According to r²SCAN+rVV10, the etch step *Zn + *OH + HF(g) + HF(g) → *Zn-F + HF(g) + H2O(g) (HF turning OH into H2O, with a second HF as the proton's relay, with its F going to Zn) on amorphous InGaZnO4 with 6.9 OH per nm² (1.16 nm² cell) (remark: one patch of a glass that a learned potential made; the surface is metastable, as it has a lower form) has a bond distance of the new Zn–F bond in the final state of 1.94 Å.